Simulation summary

At the r²SCAN+U level, triclinic BiMnO(PO<sub>4</sub>) (P-1) shows a bulk modulus B<sub>0</sub> of 68 GPa.